Relaxed structures from a DFT study of cyclo[C(CHCH3)CHCHCHCH] adsorbed on Si-terminated NiSi2(111) precovered with 15.6 Si per nm²

They can include metastable forms and reference structures, such as a clean host or a free molecule. Learned potentials proposed many of the starting structures, and made any amorphous part.

A slab (C7H8Ni36Si90), relaxed in rev-vdW-DF2 with the first 54 atoms held:
141
Lattice="11.5344 0 0 -5.7672 9.9891 0 0 0 30" pbc="T T F"
Si 0 2.22 6
Si 3.845 2.22 6
Si 7.69 2.22 6
Si -1.922 5.55 6
Si 1.922 5.55 6
Si 5.767 5.55 6
Si -3.845 8.879 6
Si 0 8.879 6
Si 3.845 8.879 6
Ni 1.922 1.11 6.785
Ni 5.767 1.11 6.785
Ni 9.612 1.11 6.785
Ni 0 4.44 6.785
Ni 3.845 4.44 6.785
Ni 7.69 4.44 6.785
Ni -1.922 7.769 6.785
Ni 1.922 7.769 6.785
Ni 5.767 7.769 6.785
Si 0 0 7.57
Si 3.845 0 7.57
Si 7.69 0 7.57
Si -1.922 3.33 7.57
Si 1.922 3.33 7.57
Si 5.767 3.33 7.57
Si -3.845 6.659 7.57
Si 0 6.659 7.57
Si 3.845 6.659 7.57
Si 1.922 1.11 9.139
Si 5.767 1.11 9.139
Si 9.612 1.11 9.139
Si 0 4.44 9.139
Si 3.845 4.44 9.139
Si 7.69 4.44 9.139
Si -1.922 7.769 9.139
Si 1.922 7.769 9.139
Si 5.767 7.769 9.139
Ni 0 0 9.924
Ni 3.845 0 9.924
Ni 7.69 0 9.924
Ni -1.922 3.33 9.924
Ni 1.922 3.33 9.924
Ni 5.767 3.33 9.924
Ni -3.845 6.659 9.924
Ni 0 6.659 9.924
Ni 3.845 6.659 9.924
Si 0 2.22 10.709
Si 3.845 2.22 10.709
Si 7.69 2.22 10.709
Si -1.922 5.55 10.709
Si 1.922 5.55 10.709
Si 5.767 5.55 10.709
Si -3.845 8.879 10.709
Si 0 8.879 10.709
Si 3.845 8.879 10.709
Si -1.895 3.313 12.287
Si 1.947 3.296 12.262
Si 5.793 3.316 12.287
Si -3.821 6.644 12.284
Si 0.013 6.639 12.277
Si 3.877 6.64 12.279
Si -5.728 9.98 12.261
Si -1.912 9.983 12.26
Si 1.947 9.987 12.277
Ni 0.041 2.191 13.058
Ni 3.856 2.201 13.073
Ni 7.72 2.203 13.095
Ni -1.894 5.534 13.09
Ni 1.942 5.497 13.052
Ni 5.786 5.54 13.094
Ni -3.821 8.878 13.073
Ni -0.006 8.882 13.053
Ni 3.899 8.886 13.056
Si 1.951 7.751 13.648
Si 1.948 1.094 13.904
Si 5.78 1.115 13.858
Si 9.66 1.11 13.876
Si 0.02 4.393 13.863
Si 3.874 4.409 13.873
Si 7.713 4.426 13.895
Si -1.919 7.755 13.856
Si 5.809 7.761 13.877
Si 0.059 2.177 15.42
Si 3.862 2.201 15.424
Si 1.965 5.48 15.396
Si -3.815 8.871 15.422
Si 0.006 8.878 15.384
Si 3.925 8.875 15.403
Si 7.732 2.183 15.459
Si -1.874 5.525 15.451
Si 5.796 5.536 15.463
Ni 1.971 7.739 15.872
Ni 5.782 1.115 16.25
Ni 0.042 4.369 16.232
Ni -1.912 7.747 16.248
Ni 1.963 1.082 16.327
Ni 9.687 1.097 16.258
Ni 3.883 4.404 16.252
Ni 7.736 4.411 16.265
Ni 5.825 7.758 16.257
Si 0.14 6.674 16.724
Si 1.967 9.853 16.743
Si 3.783 6.698 16.821
Si -1.867 9.954 16.875
Si -1.883 3.301 17.01
Si 1.966 3.317 17.031
Si 5.806 3.322 17.013
Si -3.811 6.63 17.017
Si -5.734 9.956 17.049
Si 1.934 1.107 18.748
Si 5.685 1.175 18.698
Si 9.699 1.161 18.712
Si -0.021 4.32 18.683
Si 3.845 4.375 18.697
Si 7.716 4.444 18.681
Si -1.978 7.843 18.693
Si 5.851 7.819 18.706
Si 0.057 6.656 19.039
Si 1.919 9.943 19.064
Si 3.817 6.699 19.189
Si 0.03 0.02 19.719
Si 3.848 0.029 19.686
Si 1.913 3.316 19.68
Si 9.611 3.324 19.742
Si 5.791 3.362 19.672
Si -3.818 6.659 19.675
Si 1.876 7.787 20.017
C -1.766 9.89 21.638
H -0.571 7.242 21.814
C 0.062 8.126 21.904
C 1.543 8.093 21.943
H -2.469 9.075 21.891
C -0.372 9.431 21.913
H 4.194 2.05 22.043
C 6.563 0.295 22.099
H 2.535 1.433 22.157
H 6.539 1.383 22.154
C 1.924 9.512 22.16
H 2.948 9.859 22.291
C 3.588 1.187 22.36
H 2.051 7.314 22.527
H 3.709 1.07 23.449

A slab (C7H8Ni36Si90), relaxed in rev-vdW-DF2 with the first 54 atoms held:
141
Lattice="11.5344 0 0 -5.7672 9.9891 0 0 0 30" pbc="T T F"
Si 0 2.22 6
Si 3.845 2.22 6
Si 7.69 2.22 6
Si -1.922 5.55 6
Si 1.922 5.55 6
Si 5.767 5.55 6
Si -3.845 8.879 6
Si 0 8.879 6
Si 3.845 8.879 6
Ni 1.922 1.11 6.785
Ni 5.767 1.11 6.785
Ni 9.612 1.11 6.785
Ni 0 4.44 6.785
Ni 3.845 4.44 6.785
Ni 7.69 4.44 6.785
Ni -1.922 7.769 6.785
Ni 1.922 7.769 6.785
Ni 5.767 7.769 6.785
Si 0 0 7.57
Si 3.845 0 7.57
Si 7.69 0 7.57
Si -1.922 3.33 7.57
Si 1.922 3.33 7.57
Si 5.767 3.33 7.57
Si -3.845 6.659 7.57
Si 0 6.659 7.57
Si 3.845 6.659 7.57
Si 1.922 1.11 9.139
Si 5.767 1.11 9.139
Si 9.612 1.11 9.139
Si 0 4.44 9.139
Si 3.845 4.44 9.139
Si 7.69 4.44 9.139
Si -1.922 7.769 9.139
Si 1.922 7.769 9.139
Si 5.767 7.769 9.139
Ni 0 0 9.924
Ni 3.845 0 9.924
Ni 7.69 0 9.924
Ni -1.922 3.33 9.924
Ni 1.922 3.33 9.924
Ni 5.767 3.33 9.924
Ni -3.845 6.659 9.924
Ni 0 6.659 9.924
Ni 3.845 6.659 9.924
Si 0 2.22 10.709
Si 3.845 2.22 10.709
Si 7.69 2.22 10.709
Si -1.922 5.55 10.709
Si 1.922 5.55 10.709
Si 5.767 5.55 10.709
Si -3.845 8.879 10.709
Si 0 8.879 10.709
Si 3.845 8.879 10.709
Si 0.019 0.011 12.264
Si 3.879 0.009 12.267
Si 7.733 0.005 12.261
Si -1.889 3.307 12.265
Si 1.947 3.321 12.295
Si 5.796 3.28 12.283
Si -3.819 6.64 12.278
Si 3.87 6.641 12.289
Si 0.038 6.654 12.287
Ni 5.801 5.487 13.042
Ni -3.823 8.906 13.032
Ni 0.016 2.211 13.082
Ni 3.861 2.192 13.11
Ni 7.75 2.2 13.08
Ni -1.893 5.509 13.062
Ni 1.949 5.55 13.111
Ni 0.055 8.909 13.052
Ni 3.866 8.896 13.064
Si 5.789 7.741 13.686
Si -1.883 7.767 13.661
Si 1.923 1.119 13.902
Si 5.822 1.131 13.887
Si 9.657 1.105 13.943
Si 0.031 4.418 13.901
Si 3.87 4.41 13.891
Si 7.73 4.4 13.881
Si 1.958 7.784 13.864
Si 5.82 5.437 15.4
Si -1.874 5.536 15.413
Si -3.847 8.897 15.375
Si 0.088 8.921 15.406
Si 3.918 8.881 15.424
Si 0.018 2.233 15.459
Si 3.867 2.155 15.479
Si 7.798 2.2 15.453
Si 1.97 5.564 15.485
Ni 5.815 7.632 15.918
Ni -1.867 7.793 15.887
Ni 1.982 7.789 16.225
Ni 1.869 1.096 16.301
Ni 5.871 1.138 16.251
Ni 3.877 4.363 16.263
Ni 7.769 4.394 16.276
Ni 0.038 4.453 16.294
Ni 9.712 1.067 16.384
Si -3.73 6.715 16.715
Si -0.053 6.752 16.835
Si -1.883 9.899 16.762
Si 3.945 6.653 16.878
Si 5.818 9.752 16.948
Si 7.744 0.005 17.032
Si 1.945 3.333 17.032
Si 5.832 3.343 17.028
Si -1.853 3.34 17.086
Si 5.94 1.399 18.73
Si 1.937 1.453 18.745
Si 0.069 4.607 18.739
Si 3.962 4.646 18.674
Si 7.712 4.616 18.707
Si 2.011 8.065 18.695
Si 9.721 1.389 18.813
Si -3.794 6.988 19.028
Si 5.84 8.418 18.972
Si 3.926 0.218 19.059
Si -0.003 6.947 19.202
Si 4.001 6.976 19.345
Si 7.801 0.275 19.71
Si -1.891 3.628 19.743
Si 2.046 3.661 19.717
Si 5.841 3.572 19.767
Si 0.127 0.541 19.976
Si -1.938 8.062 20.014
C 0.432 0.577 21.905
H -4.422 7.793 21.9
C -2.224 8.399 21.943
C -3.693 8.601 21.973
C -3.978 9.945 22.051
H 5.153 0.002 22.247
C 3.057 0.667 22.18
H 0.925 2.689 22.218
C -1.676 9.761 22.166
H 3.16 1.75 22.258
H 5.443 9.847 22.269
H -0.781 2.295 22.479
H -1.795 7.563 22.513
C 0.244 1.92 22.612
H 0.438 1.817 23.692

A slab (C7H8Ni36Si90), relaxed in rev-vdW-DF2 with the first 54 atoms held:
141
Lattice="11.5344 0 0 -5.7672 9.9891 0 0 0 30" pbc="T T F"
Si 0 2.22 6
Si 3.845 2.22 6
Si 7.69 2.22 6
Si -1.922 5.55 6
Si 1.922 5.55 6
Si 5.767 5.55 6
Si -3.845 8.879 6
Si 0 8.879 6
Si 3.845 8.879 6
Ni 1.922 1.11 6.785
Ni 5.767 1.11 6.785
Ni 9.612 1.11 6.785
Ni 0 4.44 6.785
Ni 3.845 4.44 6.785
Ni 7.69 4.44 6.785
Ni -1.922 7.769 6.785
Ni 1.922 7.769 6.785
Ni 5.767 7.769 6.785
Si 0 0 7.57
Si 3.845 0 7.57
Si 7.69 0 7.57
Si -1.922 3.33 7.57
Si 1.922 3.33 7.57
Si 5.767 3.33 7.57
Si -3.845 6.659 7.57
Si 0 6.659 7.57
Si 3.845 6.659 7.57
Si 1.922 1.11 9.139
Si 5.767 1.11 9.139
Si 9.612 1.11 9.139
Si 0 4.44 9.139
Si 3.845 4.44 9.139
Si 7.69 4.44 9.139
Si -1.922 7.769 9.139
Si 1.922 7.769 9.139
Si 5.767 7.769 9.139
Ni 0 0 9.924
Ni 3.845 0 9.924
Ni 7.69 0 9.924
Ni -1.922 3.33 9.924
Ni 1.922 3.33 9.924
Ni 5.767 3.33 9.924
Ni -3.845 6.659 9.924
Ni 0 6.659 9.924
Ni 3.845 6.659 9.924
Si 0 2.22 10.709
Si 3.845 2.22 10.709
Si 7.69 2.22 10.709
Si -1.922 5.55 10.709
Si 1.922 5.55 10.709
Si 5.767 5.55 10.709
Si -3.845 8.879 10.709
Si 0 8.879 10.709
Si 3.845 8.879 10.709
Si -1.9 3.297 12.259
Si 1.947 3.317 12.288
Si 5.791 3.315 12.287
Si -3.826 6.639 12.281
Si 0.027 6.643 12.276
Si 3.868 6.647 12.289
Si -5.747 9.978 12.274
Si -1.891 9.982 12.276
Si 1.96 9.983 12.259
Ni -1.903 5.495 13.049
Ni 0.013 2.205 13.062
Ni 3.874 2.199 13.085
Ni 7.718 2.199 13.058
Ni 1.94 5.542 13.1
Ni 5.794 5.533 13.092
Ni -3.823 8.874 13.057
Ni 0.056 8.886 13.05
Ni 3.862 8.878 13.067
Si -1.88 7.744 13.707
Si 5.78 7.767 13.839
Si 1.933 1.107 13.853
Si 5.809 1.105 13.878
Si 9.633 1.1 13.886
Si 0.026 4.408 13.876
Si 3.867 4.422 13.883
Si 7.712 4.402 13.873
Si 1.962 7.764 13.882
Si 0.027 2.2 15.42
Si 3.889 2.184 15.447
Si 7.734 2.187 15.413
Si -1.878 5.477 15.393
Si -3.806 8.867 15.396
Si 0.084 8.87 15.396
Si 3.872 8.868 15.428
Si 1.942 5.542 15.463
Si 5.816 5.533 15.454
Ni -1.831 7.714 15.95
Ni 1.948 1.101 16.213
Ni 3.887 4.409 16.238
Ni 7.724 4.381 16.243
Ni 5.804 7.771 16.184
Ni 5.833 1.099 16.252
Ni 9.655 1.091 16.264
Ni 0.04 4.4 16.27
Ni 1.975 7.762 16.288
Si -3.708 6.682 16.769
Si -1.874 9.854 16.773
Si -0.021 6.673 16.902
Si -1.893 3.312 17.019
Si 1.967 3.302 16.998
Si 5.799 3.305 17.006
Si 3.906 6.636 16.962
Si -5.719 9.967 16.98
Si 1.956 9.977 17.032
Si 5.634 7.833 18.626
Si 9.563 1.107 18.674
Si 1.796 1.157 18.657
Si 5.806 1.158 18.704
Si 7.636 4.338 18.696
Si -0.058 4.416 18.661
Si 3.791 4.425 18.667
Si 1.839 7.785 18.704
Si 7.648 6.681 19.093
Si -1.973 9.94 19.094
Si 3.778 6.673 19.543
Si 1.853 3.327 19.641
Si 7.681 0.005 19.682
Si 11.458 0.013 19.657
Si 5.71 3.329 19.699
Si 9.577 3.29 19.67
Si 0.007 6.582 19.657
Si -2.023 7.774 20.017
C 0.242 6.322 21.634
H -0.246 5.352 21.832
H 2.408 5.683 21.931
C -1.883 7.804 21.947
C 1.656 6.461 22.047
C -0.431 7.545 22.167
H -1.893 9.972 22.209
H -2.472 6.933 22.295
H -3.494 9.216 22.369
C 1.819 7.688 22.629
C -2.423 9.082 22.586
C 0.54 8.364 22.689
H 2.759 8.1 22.997
H 0.384 9.362 23.095
H -2.297 9.058 23.681

A slab (C7H8Ni36Si90), relaxed in rev-vdW-DF2 with the first 54 atoms held:
141
Lattice="11.5344 0 0 -5.7672 9.9891 0 0 0 30" pbc="T T F"
Si 0 2.22 6
Si 3.845 2.22 6
Si 7.69 2.22 6
Si -1.922 5.55 6
Si 1.922 5.55 6
Si 5.767 5.55 6
Si -3.845 8.879 6
Si 0 8.879 6
Si 3.845 8.879 6
Ni 1.922 1.11 6.785
Ni 5.767 1.11 6.785
Ni 9.612 1.11 6.785
Ni 0 4.44 6.785
Ni 3.845 4.44 6.785
Ni 7.69 4.44 6.785
Ni -1.922 7.769 6.785
Ni 1.922 7.769 6.785
Ni 5.767 7.769 6.785
Si 0 0 7.57
Si 3.845 0 7.57
Si 7.69 0 7.57
Si -1.922 3.33 7.57
Si 1.922 3.33 7.57
Si 5.767 3.33 7.57
Si -3.845 6.659 7.57
Si 0 6.659 7.57
Si 3.845 6.659 7.57
Si 1.922 1.11 9.139
Si 5.767 1.11 9.139
Si 9.612 1.11 9.139
Si 0 4.44 9.139
Si 3.845 4.44 9.139
Si 7.69 4.44 9.139
Si -1.922 7.769 9.139
Si 1.922 7.769 9.139
Si 5.767 7.769 9.139
Ni 0 0 9.924
Ni 3.845 0 9.924
Ni 7.69 0 9.924
Ni -1.922 3.33 9.924
Ni 1.922 3.33 9.924
Ni 5.767 3.33 9.924
Ni -3.845 6.659 9.924
Ni 0 6.659 9.924
Ni 3.845 6.659 9.924
Si 0 2.22 10.709
Si 3.845 2.22 10.709
Si 7.69 2.22 10.709
Si -1.922 5.55 10.709
Si 1.922 5.55 10.709
Si 5.767 5.55 10.709
Si -3.845 8.879 10.709
Si 0 8.879 10.709
Si 3.845 8.879 10.709
Si -1.895 3.32 12.286
Si 1.956 3.323 12.266
Si 5.784 3.32 12.266
Si -3.811 6.643 12.279
Si 3.87 6.633 12.265
Si -0.001 6.661 12.282
Si -5.726 9.964 12.286
Si -1.891 9.969 12.279
Si 1.946 9.972 12.286
Ni 3.873 2.198 13.048
Ni 5.803 5.534 13.048
Ni 1.924 5.551 13.005
Ni 0.063 2.218 13.07
Ni 7.684 2.225 13.067
Ni -1.905 5.524 13.114
Ni 3.878 8.822 13.068
Ni -3.808 8.858 13.091
Ni 0.033 8.88 13.111
Si 9.637 1.093 13.675
Si 3.852 4.436 13.748
Si 1.98 1.085 13.879
Si 5.779 1.11 13.902
Si 0.044 4.439 13.864
Si 7.697 4.431 13.905
Si 1.945 7.736 13.867
Si 5.818 7.732 13.877
Si -1.888 7.752 13.908
Si 0.112 2.213 15.429
Si 3.899 2.225 15.407
Si 7.708 2.211 15.425
Si 5.796 5.5 15.408
Si 1.922 5.555 15.351
Si 3.905 8.782 15.428
Si -1.901 5.501 15.483
Si -3.797 8.853 15.463
Si 0.051 8.889 15.48
Ni 9.68 1.062 15.899
Ni 3.805 4.467 15.992
Ni 2.015 1.082 16.247
Ni 0.057 4.438 16.24
Ni 1.948 7.732 16.247
Ni 5.838 7.702 16.244
Ni 5.796 1.153 16.321
Ni 7.67 4.395 16.331
Ni -1.872 7.742 16.28
Si 7.839 0.032 16.796
Si 11.505 0.016 16.821
Si 9.666 3.18 16.768
Si 2.032 3.329 16.963
Si 5.631 3.41 17.014
Si -3.78 6.621 17.02
Si 0.061 6.625 17.021
Si 3.9 6.57 16.965
Si -1.855 9.955 17.019
Si 2.202 1.002 18.694
Si 5.943 0.991 18.7
Si 0.379 4.402 18.695
Si 7.887 4.369 18.725
Si 2.166 7.486 18.696
Si -1.687 7.646 18.707
Si 6.002 7.579 18.691
Si -1.611 3.209 19.079
Si 4.492 4.065 19.132
Si 2.204 9.806 19.124
Si -5.618 9.897 19.17
Si 2.309 3.209 19.537
Si 4.15 6.385 19.547
Si -3.601 6.554 19.696
Si -1.689 9.852 19.694
Si 0.253 6.535 19.756
Si 9.775 1.054 20.02
Si 6.405 2.961 19.97
C 7.019 2.479 21.771
H 6.705 1.425 21.878
C 9.473 1.431 21.917
C 8.503 2.572 21.952
C 9.235 3.716 22.187
H -2.703 4.729 22.224
C -0.748 2.033 22.265
H 9.174 0.495 22.412
H 0.18 1.47 22.355
C -0.907 3.388 22.369
H -0.114 4.113 22.544
H 6.45 4.412 22.649
H 5.156 3.199 22.666
C 6.24 3.34 22.784
H 6.52 3.067 23.814

A slab (C7H8Ni36Si90), relaxed in rev-vdW-DF2 with the first 54 atoms held:
141
Lattice="11.5344 0 0 -5.7672 9.9891 0 0 0 30" pbc="T T F"
Si 0 2.22 6
Si 3.845 2.22 6
Si 7.69 2.22 6
Si -1.922 5.55 6
Si 1.922 5.55 6
Si 5.767 5.55 6
Si -3.845 8.879 6
Si 0 8.879 6
Si 3.845 8.879 6
Ni 1.922 1.11 6.785
Ni 5.767 1.11 6.785
Ni 9.612 1.11 6.785
Ni 0 4.44 6.785
Ni 3.845 4.44 6.785
Ni 7.69 4.44 6.785
Ni -1.922 7.769 6.785
Ni 1.922 7.769 6.785
Ni 5.767 7.769 6.785
Si 0 0 7.57
Si 3.845 0 7.57
Si 7.69 0 7.57
Si -1.922 3.33 7.57
Si 1.922 3.33 7.57
Si 5.767 3.33 7.57
Si -3.845 6.659 7.57
Si 0 6.659 7.57
Si 3.845 6.659 7.57
Si 1.922 1.11 9.139
Si 5.767 1.11 9.139
Si 9.612 1.11 9.139
Si 0 4.44 9.139
Si 3.845 4.44 9.139
Si 7.69 4.44 9.139
Si -1.922 7.769 9.139
Si 1.922 7.769 9.139
Si 5.767 7.769 9.139
Ni 0 0 9.924
Ni 3.845 0 9.924
Ni 7.69 0 9.924
Ni -1.922 3.33 9.924
Ni 1.922 3.33 9.924
Ni 5.767 3.33 9.924
Ni -3.845 6.659 9.924
Ni 0 6.659 9.924
Ni 3.845 6.659 9.924
Si 0 2.22 10.709
Si 3.845 2.22 10.709
Si 7.69 2.22 10.709
Si -1.922 5.55 10.709
Si 1.922 5.55 10.709
Si 5.767 5.55 10.709
Si -3.845 8.879 10.709
Si 0 8.879 10.709
Si 3.845 8.879 10.709
Si -1.889 3.318 12.274
Si 1.937 3.326 12.26
Si 5.792 3.323 12.28
Si -3.816 6.645 12.289
Si 0.026 6.63 12.258
Si 3.872 6.645 12.287
Si -5.739 9.972 12.287
Si -1.902 9.974 12.275
Si 1.95 9.966 12.276
Ni 3.845 2.227 13.045
Ni 0.025 8.828 13.048
Ni 0.033 2.214 13.063
Ni 7.729 2.206 13.058
Ni -1.881 5.535 13.067
Ni 1.94 5.538 13.059
Ni 5.795 5.534 13.094
Ni -3.807 8.865 13.101
Ni 3.864 8.867 13.088
Si 5.777 1.085 13.709
Si 7.737 4.43 13.849
Si 1.941 1.102 13.873
Si 9.66 1.103 13.859
Si 0.036 4.425 13.888
Si 3.855 4.437 13.862
Si -1.892 7.738 13.89
Si 1.949 7.74 13.875
Si 5.794 7.759 13.884
Si 0.056 2.205 15.42
Si 3.848 2.212 15.388
Si 7.748 2.191 15.397
Si -1.858 5.531 15.428
Si 1.955 5.532 15.413
Si 0.029 8.814 15.396
Si 3.878 8.86 15.45
Si 5.818 5.514 15.454
Si -3.774 8.863 15.463
Ni 5.77 1.058 15.952
Ni 9.681 1.093 16.224
Ni 3.867 4.439 16.225
Ni 7.772 4.403 16.197
Ni 1.968 7.726 16.249
Ni 5.81 7.745 16.24
Ni 1.962 1.087 16.265
Ni 0.058 4.408 16.27
Ni -1.867 7.723 16.302
Si 7.642 0.028 16.793
Si 5.809 3.201 16.758
Si 3.966 0.013 16.909
Si -1.869 3.299 16.987
Si 1.988 3.312 17.012
Si -3.808 6.617 16.968
Si 0.066 6.635 17.034
Si 3.896 6.644 16.997
Si -5.723 9.963 16.996
Si 7.846 4.528 18.638
Si 1.96 1.193 18.656
Si 9.738 1.214 18.669
Si 0.048 4.498 18.679
Si 3.814 4.561 18.682
Si 1.975 7.739 18.696
Si 5.805 7.838 18.669
Si -1.835 7.857 18.718
Si 7.704 0.088 19.127
Si 5.837 3.368 19.075
Si 0.074 0.084 19.64
Si -3.762 6.725 19.556
Si 3.797 0.056 19.683
Si -1.833 3.408 19.689
Si 1.95 3.401 19.663
Si 0.053 6.687 19.683
Si 3.905 6.73 19.683
Si 5.849 1.221 20.036
C -2.343 9.979 21.656
H 2.781 0.866 21.841
C 5.742 1.167 21.967
H -3.915 8.36 21.95
H 4.286 2.81 22.1
C -2.876 8.661 22.063
C 4.818 0.016 22.191
H 6.739 0.929 22.372
H 5.97 3.307 22.373
C 5.243 2.499 22.55
C -1.865 7.941 22.64
C -0.674 8.76 22.702
H -1.937 6.916 23.004
H 0.291 8.437 23.093
H 5.086 2.408 23.637
